DFT results

Li3V5O10 [P-1] by r2SCAN+U shifted to the HSE06 gap → index of refraction at 10° to the a-axis for a wavelength of 589 nm 2.18, RI at 589 nm (close to the ab-plane normal) 2.29, refractive index n at 23° from [010] (λ = 589 nm) 2.67
GdWO4Br [P-1] by HSE → calculated Eg (direct) 3.96 eV, calculated band gap including spin-orbit coupling 3.62 eV